First-principles data

* AlAs₀.₂₅P₀.₇₅/AlP (substrate: AlAs₀.₂₅P₀.₇₅(001)): HSE06 + spin-orbit coupling conduction-band edge of AlP above that of AlAs₀.₂₅P₀.₇₅ -0.106 eV, valence-band edge of AlAs₀.₂₅P₀.₇₅ above that of AlP 0.148 eV, computed bandgap of AlAs₀.₂₅P₀.₇₅ 2.11 eV, computed bandgap of AlP 2.15 eV
* Co(10-10) [P6₃/mmc] deposited on BaTiO₃(100) [P4mm]: r²SCAN+rVV10 (remark: this method failed a lab check: work of separation) work of separation W_sep 1.93 J m⁻²